Simulation summary

According to GW (G0W0 from PBEsol), wolframite-type gallium niobate has a calculated smallest direct gap of 4.907 eV. According to PBEsol+SOC, Ti at the Hf position in Al2 Co1 Hf1 (space group P4/mmm, #123) (1 in 8) has a density of states within about 0.4 eV of the Fermi level of 0.689 states/eV per atom, a largest spin moment on one atom of 0.390 μB and a largest orbital moment on one atom, in size of 0.018 μB. At the MGGAC level, Ta at the Gd position in anti-ThCr2Si2-type Gd<sub>2</sub>BiO<sub>2</sub> (10% Ta) shows a density of states within about 0.4 eV of the Fermi level of 0.224 states/eV per atom, a spin polarisation near the Fermi level of 2.83 %, a net spin moment of the cell of 63.02 μB and a largest spin moment on one atom of 6.798 μB. According to hybrid DFT (HSE06), a neutral O interstitial in Sr3Ca2Sb3 (space group P63/mcm) (32-atom cell, from the pure elements) (remark: doubtful: it includes the strain energy of another functional's geometry) has a formation energy of -4.94 eV.